Computed values

DFT-r2SCAN predicts that BaCa3Al8 (P3m1) has a color coordinate L* of 80, a CIE 1976 a* coordinate of 1, a color parameter b* of -2 and a colour coordinate C* (CIELAB) of 2.

DFT-r2SCAN gives Co3 Mn2 Zn1 (Cmmm) a position of the reflectivity dip of 610 nm and a reflectivity at the dip of 47 %.

DFT-r2SCAN gives Ga1 Pt1 Rh1 Sc1 (I-4m2) a nearest-neighbour bond length d(Rh–Ga) of 2.73 Å, a nearest-neighbour bond length d(Sc–Pt) of 2.73 Å and a nearest-neighbour bond length d(Sc–Rh) of 2.73 Å.

DFT-r2SCAN gives Ni2 Sc3 Y1 (C2/m) a formation energy per atom of -0.22 eV per atom.

DFT-r2SCAN gives Ag2 Rh1 Sr3 (Pnma) a formation energy per atom of -0.26 eV per atom.

DFT-r2SCAN gives Ir8 Nb1 (I4/mmm) a shortest Ir–Ir distance of 2.71 Å and a nearest-neighbour bond length d(Nb–Ir) of 2.72 Å.

DFT-r2SCAN predicts that BaCuGaGe2 (I-4m2) has a maximum ρλ over the transport axes of 44.1 ×10⁻¹⁶ Ω m².

DFT-r2SCAN gives NbNiSi (Pnma) an elastic shear modulus of 104 GPa, a Young modulus of 270 GPa, a Poisson's coefficient ν of 0.30, a density ρ of 7.43 g cm⁻³, a bulk modulus of elasticity of 222 GPa and a universal anisotropic index of 0.23.

DFT-r2SCAN gives Co1 S3 Sb1 (Pnma) an elastic stiffness constant C11 of 64.7 GPa, an elastic stiffness constant C12 of 37.5 GPa, an elastic stiffness constant C13 of 28.4 GPa, an elastic stiffness constant C22 of 165 GPa, an elastic stiffness constant C23 of 26.1 GPa and an elastic stiffness constant C33 of 67.1 GPa.

DFT-r2SCAN predicts that Np1 O12 Tl2 W3 (R-3m) has a nearest-neighbour bond length d(W–O) of 1.90 Å, a nearest-neighbour bond length d(Np–O) of 2.23 Å and a nearest-neighbour bond length d(Tl–O) of 2.77 Å.

r²SCAN shifted to the HSE06 gap gives α-terbium(III) sulfide a n(0) of 2.65, an ε_inf of 7.02, a refractive index at a wavelength of 589 nm of 2.88, an optical birefringence (λ → ∞) of 0.035, a Δn(589 nm) of 0.044 and an energy at which direct absorption first reaches 1 per micrometre of 2.09 eV.

r²SCAN+rVV10 gives C14H11CdClN4S (P-1) a K0 of 14 GPa.

DFT-r2SCAN gives Cu4 Pd1 U1 (F-43m) a highest spin moment in any atom-centred sphere of 2.11 μB.

DFT-r2SCAN gives Co1 Hf3 Te2 Ti3 (P-62m) a DOS at EF with SOC of 0.60 per eV per atom.

DFT-r2SCAN predicts that Ag1 Hg1 P1 S3 (Cc) has a formation energy relative to the convex hull of 52 meV/atom, a cohesive energy per atom of 2.80 eV per atom, a density ρ of 5.45 g cm⁻³ and a formation energy with SOC of -0.205 eV per atom.

r²SCAN+rVV10 gives Fr1 P1 (P2_12_12_1) a formation energy per atom of -0.50 eV per atom.

r²SCAN+rVV10 predicts that tin-119 Mössbauer spectra of Ba1 Ga2 S6 Sn1 (C2/c) has a tin isomer shift referenced to SnO2 or CaSnO3 of 1.28 mm/s, a quadrupolar splitting for Sn of -0.49 mm/s, an electric field gradient Vzz at Sn of 5.48 ×10²¹ V/m² and a Sn quadrupolar asymmetry parameter ηQ of 0.69.

r²SCAN+U gives BaMn2(PO4)2 (C2) an avg. Bader charge (Ba) of 1.71 e, an avg. Bader charge (Mn) of 1.57 e, an avg. Bader charge (P) of 3.86 e and an avg. Bader charge (O) of -1.57 e.

DFT-r2SCAN predicts that Fe1 Ni4 Pt3 (Immm) has a Fe 3d projected DOS at the Fermi level (states/eV per Fe atom) of 0.50, a Ni 3d projected DOS at the Fermi level (states/eV per Ni atom) of 1.11 and a Pt 5d projected DOS at the Fermi level (states/eV per Pt atom) of 0.33.

r²SCAN+U shifted to the HSE06 gap gives F6 Fe2 Na1 (P4_2nm) an ordinary refractive index at 589 nm of 1.55 and a refractive index for 589 nm light polarised parallel to the c-axis of 1.57.

DFT-r2SCAN predicts that Pb4EuSb3O13 (Cm) has an electron DOS mass mde of 15 m_0, an effective density of states in the conduction band at room temperature of 1.4e+21 per cm³, a ΔE to next CB (same spin) of 0.82 eV, an energy of the opposite-spin conduction band minimum above the CBM of 0.81 eV, a hole effective mass of 4.4 m_0 and a hole DOS effective mass of 4.1 m_0.

r²SCAN+rVV10 gives Bi4 Pa1 Sc1 Sr2 (P2/m) a protactinium 6d occupation number per atom of 2.9, a protactinium 5f occupation number per atom of 1.6, a protactinium 5f band centre (filled states only, valence band top at zero) of -0.82 eV, a scandium 3d occupation number per atom of 1.6, a scandium 3d band centre (filled states only, valence band top at zero) of -1.41 eV and a bismuth 6s occupation number per atom of 1.7.

DFT-r2SCAN predicts that Ge2 La6 Rh1 (P-62m) has an elastic shear modulus of 18.7 GPa, a Young modulus of 50.2 GPa, a Poisson's coefficient ν of 0.34, a density ρ of 6.95 g cm⁻³, a bulk modulus of elasticity of 53.6 GPa and a universal anisotropic index of 0.22.

r²SCAN + spin-orbit coupling predicts that Br6 In2 Na1 Rb1 (R3) has an Eg (r2SCAN+SOC) of 1.68 eV.